Computed values

crystal & system & theory & remark & result \\
\hline
NiAl (110) surface, bare before adsorption, with 4.3 × 10¹⁴ H atoms/cm² adsorbed & 0.92 nm² supercell & r2SCAN+rVV10 & from a provisional projection & mean ICOHP of the intact Al–Ni back bonds before modification, for surface Al bonded to 1 H of the added atoms -1.42 eV; final-state average ICOHP of the unbroken back bonds to Ni of surface Al atoms having 1 added H neighbors -1.31 eV \\
initially bare Ni(100), after adsorbing 12.5 S per nm² & 0.96 nm² cell & r2SCAN+rVV10 & a rebuilt layer, which a real surface needn't reach; from a provisional projection; this coverage is unstable against its neighbours, or a lower structure was missed & baseline mean ICOHP per surviving Ni–Ni back bond, prior to modification, surface Ni that goes on to bond 2 added S -1.10 eV; avg. ICOHP (Ni–Ni back bonds, intact), after modification, surface Ni bound to 2 added S -0.90 eV \\